Within r2SCAN, BaPd2SnAs in I4/mmm, #139 is found to have a formation energy from the elements of -0.82 eV atom⁻¹. Within HSE06, CaHfF6 in P-31c, #163 is found to have a calculated bandgap of 9.49 eV.